Calculated properties

* bare (001) surface of the monoclinic polymorph of ZrO2, ordered monolayer of the sulfonic acid C10H5F17O3S (R-SO3H → RSO3* + H*, R = 1H,1H,2H,2H-perfluorodecyl, H* on a surface anion), molecules packed at 3.73 per nm², 1 to a cell: BEEF-vdW on rev-vdW-DF2 geometries (remark: not checked against measurements; the surface may rebuild to a lower form) per-molecule reaction energy ΔEr (from the uncoated surface and gaseous reactant, ΔEr < 0 favorable) -2.97 eV
* clean Au(111), ordered monolayer of the amine C8H19N (R-NH2 → RNH2*, R = octyl), molecules packed at 3.92 per nm², 2 to a cell: rev-vdW-DF2 (remark: not checked against measurements; without the herringbone reconstruction; not every molecule is bonded to the surface) per-molecule reaction energy ΔEr (from the uncoated surface and gaseous reactant, ΔEr < 0 favorable) -1.18 eV, ΔE_rxn per unit area (vs uncoated surface + gas, negative if exothermic) -4.6 eV/nm²
* 4H-SiC(0001), with one OH on each top Si atom, ordered monolayer of the aminosilane C15H35NOSi (O-H* + R-SiMe2(NMe2) → O-SiMe2R* + HNMe2, R = 11-hydroxyundecyl), molecules packed at 3.05 per nm², 1 to a cell: optB88-vdW on rev-vdW-DF2 geometries (remark: not checked against measurements; on the hexagonally stacked one of this polytype's two terraces) per-molecule reaction energy ΔEr (from the uncoated surface and gaseous reactant, ΔEr < 0 favorable) -1.43 eV
* uncoated wurtzite-phase ZnO (10-10), ordered monolayer of the phosphonic acid C12H11O3P (R-PO(OH)2 → RPO3H* + H*, R = biphenyl-4-yl, H* on a surface anion), molecules packed at 3.98 per nm², 2 to a cell: rev-vdW-DF2 (remark: not checked against measurements; protons moved, so the layer isn't quite the equation's product) per-molecule reaction energy ΔEr (from the uncoated surface and gaseous reactant, ΔEr < 0 favorable) -3.55 eV, ΔE_rxn per unit area (vs uncoated surface + gas, negative if exothermic) -14.1 eV/nm²